Calculated properties

rev-vdW-DF2 predicts that CH3C(O)2CHC(CH)O(ads) on Ru(10-15) (remark: this method missed its lab check) has a ΔEf (vs. CH4(g), H2O(g), H2(g)) of 4.04 eV.
HSE06 gives an O vacancy near the interface of monoclinic HfO2(001) on amorphous SiO2 (0.6 Å into the amorphous SiO2 from interface 2, at a site bonded to 1 Hf + 1 Si, Fermi level at the VBM of monoclinic HfO2, against O2 molecules) (remark: one site in one model; not converged with the cell's size; not checked against measurements) an E^f (q = +2) of -1.66 eV.
HISS gives absorbed moisture (a single H2O, molecular or as two -OH groups) in amorphous indium-gallium-zinc oxide with a metal atom ratio of 1:1:2 (at a site beside a void where it rests at charge 0 as two hydroxyls, with O bonded to Ga at 1.89 Å, Zn at 2.05 Å, and O bonded to Ga at 1.91 Å, In at 2.11 Å, Fermi level at the conduction band minimum, against water vapour) (remark: a learned potential made the glass; not checked against measurements, and a related check on crystals missed; without dispersion; one site in one model) a defect formation energy E^f[X^q] for q = 0 of -1.36 eV.
RPBE//rev-vdW-DF2 gives Ni(Me-amd) adsorbed on Ni/Si-terminated NiSi(111) (Me-amd: N,N'-dimethylacetamidinate) (remark: the same calculation in rev-vdW-DF2 missed its lab check) a formation energy referenced to solid Ni and gas-phase CH4, NH3 and H2 of 3.68 eV.